Simulation summary

Q: What does r2SCAN ΔSCF on r2SCAN+rVV10 geometries give for an O atom (in C9H17N2O3Zr; bonded to C and O, and to Zr of the surface) of the adsorbed product of the step O-Zr(C5H5)(NMe2)2* + O3 → O-Zr(C5H5)(NMe2)(NMeCH2-OOOH)* (earlier: ZrCp(NMe2)3 binds at O-H and loses NMe2 as HNMe2) on OH-terminated m-ZrO₂(1̄11) (4.5 bridging OH nm⁻²) (coverage 0.75 per nm²) (remark: not checked against measurements; the product may have lower forms; less sure, as electrons probably drifted into a level that the hole pulls down)?
A: The ΔBE(O 1s) vs. O bonded to O in O₃(g) is -3.77 eV and the screening contribution to the O 1s binding energy shift vs. O bonded to O in gaseous O₃ is -2.87 eV.

Q: What does r2SCAN ΔSCF give for an O atom (neighbours Zn at 2.06 Å (which has 4 O), In at 2.14 Å (6 O), In at 2.20 Å (5 O), In at 2.22 Å (5 O); 2.68 Å from the defect) at an O vacancy (charge +2; the missing O was bonded to 2 In and 2 Zn; nearest metals Zn at 2.2 Å, In at 2.5 Å, Zn at 2.6 Å, In at 2.7 Å and Zn at 3.6 Å) in amorphous In-Ga-Zn oxide (In:Ga:Zn = 3:1:1) (remark: not checked against measurements; a learned potential made the glass; without the cell's charged background, about 0.2 eV higher per unit of positive charge)?
A: The O 1s core-level binding energy shift relative to the O average in the defect-free film is 0.52 eV.